DFT results

When tetragonal NbMo₅Pt₂ (P-4m2) is calculated with PET-OMat-S (machine-learned potential) (remark: without LO-TO splitting), the highest zone-center phonon frequency is 297 cm⁻¹.
We ran DFT (PBEsol) on rhombohedral CaLa₂Ir (R3m) and found that its elastic Debye temperature is 141.2 K.
When tetragonal AgFeSb (P4/nmm) is calculated with r2SCAN meta-GGA, the lowest optical phonon at the zone centre (negative if imaginary) is 50.86 cm⁻¹.
We ran HSE06+D3(BJ) on rhombohedral In₂Sb₂S₃Se₃ (R3m) (fixed Bi₂Sb₂S₃Se₃ cell) and found that its calculated band gap is 1.3 eV.
When tetragonal ScHf₄N₄ (I4/m) is calculated with HISS, the density of states within about 0.2 eV of the Fermi level is 0.268 states/eV per atom.
When monoclinic CdZn₅SSe₅ (Cm) (sheared by +1.2% between the [001] and [010] axes) is calculated with r2SCAN meta-GGA, the energy relative to the unstrained cell is 0.246 meV/atom and the shear stress is 0.284 GPa.
We ran HSE06 hybrid DFT on rhombohedral PtCoO₂ (R-3m) (biaxially strained by -1.5% in the (10-10) plane) (remark: without LO-TO splitting) and found that its highest zone-center phonon frequency is 813 cm⁻¹. Experimentally, unstrained PtCoO2 (delafossite, R-3m) has a highest zone-centre phonon of 728 cm⁻¹ (A1g, highest of Raman-active modes only, Raman scattering).
When monoclinic Tl₂PbICl₃ (Cm) is calculated with HSE06 hybrid DFT, the highest zone-centre vibration of the computed cell is 182.5 cm⁻¹.